First-principles data

Within r2SCAN+U, NiLaTeO6 (No. 5) is found to have a net magnetization of 0.11 μB per atom.